DFT results

Calculations on the (11-20) surface of LiAlPI in R3m (6.3 Å film) with r2SCAN (remark: doubtful: the cells may differ in a second way, such as a distortion that only some of them made, so their differences needn't come from the stated change) yield an ionization energy of 5.03 eV.
Calculations on Pd3PtTe4 in P-3m1 with PBEsol yield an average volume per atom of 21.1 Å^3/atom.
With MACE-MPA-0 (machine-learned potential), we obtain for TiNbRu2 in P4/mmm an arithmetic mean of the Voigt and Reuss shear moduli of 72.51 GPa, a VRH-averaged elastic modulus E of 196.1 GPa, a C11 of 363.6 GPa, a C12 of 119.2 GPa, a C13 of 175.3 GPa and a C33 of 326.4 GPa.
Calculations on the (11-20) surface of Au3AgIn in P3m1 (9.2 Å thick film) with LDA yield a mean density of states in a window of roughly ±0.2 eV centred on EF of 0.344 states/eV per atom.
Calculations on the (111) surface of Cs2GeI6 in Fm-3m (19.6 Å thick film) with PBE yield a computed band gap Eg of 0.00 eV.
Calculations on the (110) surface of B2 ScAg (9.7 Å thick film) with PBE yield a surface energy per unit area of 1.12 J/m².
With PBE, we obtain for a neutral Va_Sc center (site 1 of 3) in YSc5N6 in C2/m (24 atoms per supercell) an average outward movement of the atoms coordinating the defect site of 0.173 Å and a maximum host-atom displacement of 0.197 Å.
With RPBE, we obtain for the (11-20) surface of B2AsSb in R3m (7.1 Å thick film) an E_vac − E_CBM of 4.29 eV.
Calculations on Ge substituting for As in NaMgAs in P4/nmm (1 in 8) with PBE yield a ΔE_sub of 1.83 eV.
With PET-MAD-S 1.6 (machine-learned potential), we obtain for Al5PAs4 in R3m (remark: without LO-TO splitting) a highest phonon wavenumber at q = 0 (without LO–TO splitting) of 441 cm⁻¹.
Calculations on a neutral Si_Ge center in Ge3Si3N8 in R-3m (28-atom host supercell, chemical potentials taken from the elemental phases) with PBE (remark: doubtful: it includes the strain energy of another functional's geometry) yield a formation energy E_f of -2.72 eV.
Calculations on an Al_Si center (next to 3 Hf, 4 Si and 1 Ti) in HfTiSi4 in C2/m (12.5% Al substitution) with PBEsol yield a mean density of states in a window of roughly ±0.4 eV centred on EF of 0.257 states/eV per atom.